HLE17 predicts that TaNb2Cr2N5 [Imm2] (at 15 GPa) has a net magnetic moment of 0.62 μB per atom. vdW-DF-cx predicts that SnMo3Se2Te6 [P3m1] (remark: doubtful: it includes the strain energy of another functional's geometry) has a formation energy of -0.19 eV per atom. PET-MAD-S 1.6 (machine-learned potential) predicts that Hg5ZnS4TeSe [Pm] has a formation energy of -0.31 eV per atom. BLYP gives Na2TlPO4 [I-42m] a mean electron effective mass of 0.68 electron masses. r2SCAN gives La2Dy2Ge2O [I4/mmm] a computed band gap of 0.00 eV. HSE06 gives Pd6NiBi [P4/mmm] (-1% strain applied along the [001] axis) a computed band gap of 0.00 eV. LDA gives HfSn2Te6 [C2/m] (-1.5% [001] uniaxial strain, lateral dimensions fixed) (remark: doubtful) a density of states within about 0.2 eV of the Fermi level of 0.530 states/eV per atom. EAM (force field) gives Ti4Mo3 [C2/m] (biaxially strained by -3% in the (100) plane) an energy relative to the unstrained cell of 29.06 meV/atom and a mean in-plane stress, positive in tension of -9.633 GPa. rVV10 gives Nb2WVS8 [Pmm2] (remark: doubtful) a spin polarisation near the Fermi level of -15.65 %. EAM (force field) predicts that FeCoPt [P63/mmc] has a shear modulus (Hill average) of 56.58 GPa, a Young's modulus (Hill average) of 156.8 GPa, an elastic constant C11 of 378.7 GPa, an elastic constant C12 of 207.8 GPa, an elastic constant C13 of 134.0 GPa and an elastic constant C33 of 359.1 GPa. CHGNet 0.3.0+D3(BJ) (machine-learned potential) gives BaCuSb [P63/mmc] (biaxially strained by +1% in the (10-10) plane) a volume of 28.2 Å³ per atom. PBEsol predicts that LaMgGa [P63/mmc] has a formation energy of -0.41 eV per atom. LDA gives Rb2Na2Ag2SbP [Pm] a computed band gap of 0.67 eV. PBEsol gives VNi2Al [P4/mmm] (biaxially strained by -2% in the (001) plane) a volume of 11.5 Å³ per atom. PET-OMat-S (machine-learned potential) predicts that Cu2AuInTiSe4 [P-42m] has a volume of 25.7 Å³ per atom. PET-OMat-S (machine-learned potential) predicts that Ta3Nb2C5 [Immm] (+0.75% biaxial strain in the (010) plane) has an energy relative to the unstrained cell of 2.706 meV/atom and a mean in-plane stress, positive in tension of 5.010 GPa. EAM (force field) gives hcp aluminum a bulk modulus of 81 GPa. Experiment gives Al (fcc, Fm-3m) a bulk modulus of 72.2 GPa (298 K). r2SCAN predicts that AgBi2F8 [C2/m] (at 5 GPa) has a longest distance from F to its first shell of neighbours of 2.785 Å and a change in volume of -6.545 %. rVV10 gives C16H28N2O2Hg [C2] a mean electron effective mass of 5.25 electron masses. PBEsol predicts that CeIrCoSi2 [C2] has a net magnetic moment of 0.08 μB per atom. PET-MAD-S 1.6 (machine-learned potential) gives ZrNbMo2Si2 [Pmn21] a shear modulus (Hill average) of 100.6 GPa, a Young's modulus (Hill average) of 251.8 GPa, a Poisson's ratio (Hill average) of 0.252, a longitudinal speed of sound in a polycrystal of 6.405 km/s, a transverse speed of sound in a polycrystal of 3.690 km/s and an elastic Debye temperature of 482.2 K. MACE-MPA-0 (machine-learned potential) gives SrCaPd2CuGe3 [P1] (-1% strain applied along the [001] axis) a volume of 20.7 Å³ per atom. r2SCAN predicts that ScTa2In4 [I4/mmm] has a density of 9.738 g/cm³, a mean distance to the nearest neighbour of 2.924 Å, a lattice constant a of 7.179 Å, a lattice constant c of 5.732 Å and a mean distance from the In site to its 9 nearest neighbours of 2.966 Å. HISS gives FeCoSi [Pnma] (P = 2.5 GPa) a computed band gap of 0.00 eV.